Simulation summary

1. hexagonal ZnAu in P6₃/mmc, no. 194: LAK near-Fermi-level density of states (DOS, window half-width ≈ 0.2 eV) 0.239 states/eV per atom, average electron speed at the Fermi level 11.02 10⁵ m/s
2. hexagonal NiPtSi in P6₃/mmc, no. 194, at a pressure of 5 GPa: PET-OMAD-S (machine-learned potential) atomic volume 12.1 Å³/atom
3. rutile hafnia: LDA lowest Γ-point phonon frequency excluding acoustic modes (imaginary reported as negative) 97.69 cm-1, average high-frequency dielectric constant 4.756, zero-frequency electronic refractive index (directional average) 2.181, linear birefringence (e-ray index minus o-ray index) 0.134; vs lab value: HfO2 (phase not stated): electronic permittivity = 4 (refractive index squared), refractive index = 2.08 (at 600 nm, 298 K)
4. monoclinic NbAlSr₄O₈ in C2/m, no. 12: vdW-DF-cx (remark: doubtful) electron effective mass 1.03 mₑ